| Formula | Symmetry | Functional | Mean electron effective mass [m_e] |
|---|---|---|---|
| HfTiSn2O8 | Imm2 | GGA-PBE | 0.66 |